Computed values

formula	symmetry	system	theory	remark	result
trigonal In3P2As	P-3m1	point defect Cd_In (next to 3 As and 3 P), 8.33% Cd	PBEsol	-	density of states within about 0.4 eV of the Fermi level 0.458 states/eV per atom
monoclinic W3S4Se2	Cm	-	PBE+D3(BJ)	-	mean electron effective mass 0.54 m_e
triclinic In4N2PSb	P1	point defect V_P^{0}, 32-atom cell, from the pure elements	r²SCAN+D3(BJ)	doubtful: it includes the strain energy of another functional's geometry	formation energy 0.10 eV
Hf2SSe2Te	-	point defect Nb_Hf (next to 2 S, 2 Se and 2 Te) in a sheet, 12.5% Nb	PBEsol	doubtful	work function 4.94 eV
orthorhombic GeHf2O6	C222	point defect N_O (next to 2 Hf), 16.7% N	PBE0	-	calculated gap between filled and empty levels 2.758 eV; net spin moment of the cell 1 μB; largest spin moment on one atom 0.560 μB
monoclinic tantalum tin selenide (TaSn3Se8)	C2/m	2D sheet, 1 layer	r²SCAN+D3(BJ)	doubtful	density of states within about 0.2 eV of the Fermi level 0.232 states/eV per atom
tetragonal magnesium cadmium sulfide (MgCdS2)	I-42d	point defect H_i^{0}, 32-atom cell	r2SCAN	-	largest shift of a host atom 0.381 Å
tetragonal TiNbRu2 intermetallic	P4/mmm	(110) facet, 6.6 Å film	MACE-MPA-0 (machine-learned potential)	-	surface energy 2.23 J/m2
TiSe	Pnma	(100) surface, 9.6 Å film	PBE	-	work function 4.61 eV
monoclinic tantalum niobium oxide (Ta4Nb2O15)	Cm	-	PBEsol	-	mean electron effective mass 1.79 m_e
WMoCuAl5	P4/mmm	Si substituting for Al (next to 8 Al and 4 W), 1 in 20	PBEsol	-	lattice constant a 3.751 Å; lattice constant c 8.195 Å; mean distance from the doped site to its 12 nearest neighbours 2.751 Å; change in volume per atom -0.276 %
MgZnBr4	C2/m	-	HSE06@PBE	-	calculated band gap 4.53 eV
SnSiC2	R3m	(11-20) surface, 10.0 Å film	HSE06	-	calculated smallest direct gap 1.406 eV
Cu3Sn	P63/mmc	(0001) surface, 4.3 Å film	PBEsol	doubtful: it includes the strain energy of another functional's geometry	surface energy 1.19 J/m2
NiAs (nickel monoarsenide)	-	(10-10)-oriented slab, about 9 Å thick, with Bi for the outermost As	LDA	-	work function 4.36 eV
KHg2	Imma	(100) surface, 7.6 Å film	r2SCAN	-	surface energy 0.30 J/m2